formula	symmetry	system	functional	remark	result
V₄N	Pm3̄m, #221	+1% (110) biaxial strain	MACE-MPA-0 (machine-learned potential)	-	strain energy per atom 1.130 meV per atom; direction-averaged in-plane stress σip (positive for tension) 1.485 GPa
Mg3Hg2SeTe4	R3m	-2% biaxial strain in the (0001) plane	MACE-MPA-0+D3(BJ) (machine-learned potential)	-	strain energy per atom 6.368 meV per atom; direction-averaged in-plane stress σip (positive for tension) -1.590 GPa
CdZnSnO₄	Pmma, #51	[001] axis strained uniaxially by -3%	r2SCAN	-	strain energy per atom 4.523 meV per atom; uniaxial stress (tension positive) -3.498 GPa
LiAlSiGeO₆	P2, #3	+1% (010) biaxial strain	rigid-ion Morse (force field)	-	strain energy per atom 0.950 meV per atom; direction-averaged in-plane stress σip (positive for tension) 1.080 GPa
Sn₄Ge₂Se₃Te₃	P2/m, #10	+1% (001) biaxial strain	PET-MAD-S 1.6 (machine-learned potential)	-	strain energy per atom 1.191 meV per atom; direction-averaged in-plane stress σip (positive for tension) 0.665 GPa
Na₂AgTl₃S₆	C2/m, #12	+0.75% (001) biaxial strain	SCAN+rVV10	-	strain energy per atom 0.715 meV per atom; direction-averaged in-plane stress σip (positive for tension) 0.780 GPa
Mn₁₃Fe₃	Amm2, #38	-2.4% (100) biaxial strain	MEAM (force field)	-	strain energy per atom 5.961 meV per atom; direction-averaged in-plane stress σip (positive for tension) -3.426 GPa
LuAu₂	P6/mmm, #191	[0001] axis strained uniaxially by +3.6%	vdW-DF-cx	doubtful	strain energy per atom 10.14 meV per atom
InAl₃P₂SbAs	Cm, #8	(100) biaxial strain, ε∥ = +2%, ε⊥ = 0	PET-MAD-S 1.6+D3(BJ) (machine-learned potential)	-	strain energy per atom 9.351 meV per atom; direction-averaged in-plane stress σip (positive for tension) 3.008 GPa
Ta₃Rh₅	Cmmm, #65	+2.4% (010) biaxial strain	PET-OMat-S (machine-learned potential)	-	strain energy per atom 15.35 meV per atom; direction-averaged in-plane stress σip (positive for tension) 6.293 GPa
triclinic CaGe₂O₅	-	+2% (010) biaxial strain	PET-MAD-S 1.6 (machine-learned potential)	-	strain energy per atom 8.001 meV per atom; direction-averaged in-plane stress σip (positive for tension) 5.479 GPa
Ga₂B₃N₅	Cm, #8	+0.75% (010) biaxial strain	r2SCAN	-	strain energy per atom 1.818 meV per atom; direction-averaged in-plane stress σip (positive for tension) 5.275 GPa
HfRh₄In₂Si	P4/mmm, #123	+2% (001) biaxial strain	HSE06	doubtful	strain energy per atom 10.03 meV per atom
Hf₂Mn₃Fe	R3̄m, #166	+2.25% (101̄0) biaxial strain	SevenNet-l3i5 (machine-learned potential)	-	strain energy per atom 7.832 meV per atom; direction-averaged in-plane stress σip (positive for tension) 3.879 GPa
InAl5N6	P3m1	-3% biaxial strain in the (0001) plane, other dimensions held	r2SCAN	doubtful	strain energy per atom 33.27 meV per atom
AlSe	-	sheet, +2% biaxial strain in its plane	rev-vdW-DF2	-	strain energy per atom 7.032 meV per atom; avg. in-plane σ2D (tension > 0) 1.749 N/m
Ta₃WTi₂C₆	P3̄m1, #164	[112̄0] axis strained uniaxially by +0.5%	MACE-MPA-0 (machine-learned potential)	-	strain energy per atom 0.365 meV per atom; uniaxial stress (tension positive) 2.191 GPa
NiAs-type MgTe	P6₃/mmc, #194	uniaxial ε_[112̄0] = +2%, ε⊥ = 0	PET-OMAD-S (machine-learned potential)	-	strain energy per atom 2.573 meV per atom; uniaxial stress (tension positive) 1.560 GPa
ZrSn₃Se₈	P3̄m1, #164	shear strain of +3.38% between the [112̄0] and [0001] directions	SCAN+rVV10	-	strain energy per atom 1.072 meV per atom; shear stress 0.367 GPa
Ag2HgSnSTe3	Cm	+1.6% biaxial strain in the (010) plane, other dimensions held	OFR2	-	strain energy per atom 3.972 meV per atom; direction-averaged in-plane stress σip (positive for tension) 1.396 GPa
MgHg5SeTe5	P3m1	-2.25% uniaxial strain along [1-100], other dimensions held	r2SCAN	-	strain energy per atom 3.409 meV per atom; uniaxial stress (tension positive) -1.454 GPa
CoPtNi₃Al₅	I4mm, #107	-3% (001) biaxial strain	CHGNet 0.3.0 (machine-learned potential)	-	strain energy per atom 6.715 meV per atom; direction-averaged in-plane stress σip (positive for tension) -2.722 GPa
TaMo₁₅	Pm3̄m, #221	+1.5% (001) biaxial strain	PBEsol	doubtful	strain energy per atom 11.64 meV per atom
KSrCO3F	P-6m2	-3% biaxial strain in the (0001) plane, other dimensions held	WC	-	strain energy per atom 12.46 meV per atom; direction-averaged in-plane stress σip (positive for tension) -4.575 GPa
Rh4Co5Ni	P-6m2	+2% uniaxial strain along [11-20]	PET-OMat-S (machine-learned potential)	-	strain energy per atom 4.073 meV per atom; uniaxial stress (tension positive) 5.102 GPa
Zr₂Si	Pnma, #62	(001) biaxial strain, ε∥ = +2.4%, ε⊥ = 0	PET-MAD-S 1.6 (machine-learned potential)	-	strain energy per atom 17.76 meV per atom; direction-averaged in-plane stress σip (positive for tension) 5.804 GPa
AsSe	P2₁/c, #14	uniaxial ε_[010] = +2%, ε⊥ = 0	MACE-MPA-0+D3(BJ) (machine-learned potential)	-	strain energy per atom 0.882 meV per atom; uniaxial stress (tension positive) 0.478 GPa
InGaMgO₄	R3m, #160	+0.8% (0001) biaxial strain	PET-OMAD-S+D3(BJ) (machine-learned potential)	-	strain energy per atom 1.215 meV per atom; direction-averaged in-plane stress σip (positive for tension) 2.149 GPa
4H-Ge	-	shear strain of +1.5% between the [0001] and [112̄0] directions	GFN1-xTB (tight binding)	-	strain energy per atom 0.472 meV per atom; shear stress 0.419 GPa
CuNi₂AuIn₂	Cmmm, #65	[001] axis strained uniaxially by -1.5%	PET-OMAD-S (machine-learned potential)	-	strain energy per atom 1.925 meV per atom; uniaxial stress (tension positive) -2.502 GPa
MgHg₃Se₃Te	P3m1, #156	+1.5% (112̄0) biaxial strain	PET-MAD-S 1.6+D3(BJ) (machine-learned potential)	-	strain energy per atom 2.849 meV per atom; direction-averaged in-plane stress σip (positive for tension) 0.979 GPa
WMo₂Se₆	P6̄m2, #187	+3% (0001) biaxial strain	PET-OMAD-S+D3(BJ) (machine-learned potential)	-	strain energy per atom 24.02 meV per atom; direction-averaged in-plane stress σip (positive for tension) 6.341 GPa